formula & space group & system & functional & remark & result \\
\hline
GaCu$_{4}$Y & Cmmm & neutral vacancy on the Cu sublattice (6-fold site), relative to the pure elements, supercell of 36 atoms & HSE06 & doubtful: it includes the strain energy of another functional's geometry & E$_{f}$ 0.90 eV \\
IrRuCo2Ni4Al8 & Fmm2 & - & r²SCAN & doubtful & net magnetic moment μ 0.16 μB/atom \\
HfCuNS & R$\bar{3}$m & - & PBEsol & - & elastic Debye temperature θ$_{D}$ 369.7 K \\
Zr$_{6}$NO$_{2}$ & Pnnm & (001) surface, thickness t = 19.4 Å & HSE06 & - & work function φ 2.82 eV \\